compound; space group; method; magnetization M [μ_B/atom]
CdNp4O12; P-1; DFT (r2SCAN); 0.24